| Compound | Space group | Theory | Formation energy [eV per atom] |
|---|---|---|---|
| Gd12Mg3Al10Si6O48 | R-3 | DFT-r2SCAN | -3.4 |
| Na12Ag3GaCl16 | Im-3m | r2SCAN+rVV10 | -1.8 |
| Sc15Zr21B4C36 | Cm | DFT-r2SCAN | -0.8 |
| LuW2Mo | P4/nmm | DFT-r2SCAN | 0.1 |